Simulation summary

| formula | symmetry | case | theory | RMS atomic displacement from lattice sites [angstrom] | max. principal strain vs. ideal crystal of equal volume, any cell, ±2 % points [%] |
|---|---|---|---|---|---|
| Cu | Fm-3m | randomly placed Ir atoms on Cu sites, 2.9 per 100 lattice sites | GGA-PBEsol | 0.02 | 1.0 |